Task: estimate the HSE06 result for Sr6S5Se (C2/m).
Answer: formation energy -2.30 eV per atom

Q: What does mBEEF give for Hf2AlO (P63/mmc, hexagonal) (remark: doubtful: it includes the strain energy of another functional's geometry)?
A: The formation energy is -1.41 eV per atom.

Task: estimate the PET-OMat-S (machine-learned potential) result for ZrTiPd (I4mm, tetragonal).
Answer: formation energy -0.46 eV per atom

Q: What does LDA give for Ag5SnSb (P4/mmm, tetragonal)?
A: The formation energy is 0.07 eV per atom.

Task: estimate the PBEsol result for NaLi2BiBr6 (R3, rhombohedral).
Answer: formation energy -1.35 eV per atom

Q: What does r2SCAN give for SrPdAlSi2 (I-4m2, tetragonal)?
A: The formation energy is -0.63 eV per atom.

Q: What does HSE06 give for BaAg2GeSSe3 (P1, triclinic)?
A: The formation energy is -0.86 eV per atom.

Q: What does MACE-MPA-0+D3(BJ) (machine-learned potential) give for Ba2LaTaSe6 (R-3)?
A: The formation energy is -1.55 eV per atom.

Q: What does RPA@r2SCAN give for ScB3N4 (Pm, monoclinic)?
A: The formation energy is -0.99 eV per atom.

Task: estimate the MS1 result for TaMoIr2 (Pmmm) (remark: doubtful: it includes the strain energy of another functional's geometry).
Answer: formation energy -0.47 eV per atom

Task: estimate the LDA result for GaAsSiSe (P3m1, trigonal).
Answer: formation energy -0.27 eV per atom

Q: What does SCAN give for ScPdAs (F-43m, cubic)?
A: The formation energy is -1.19 eV per atom.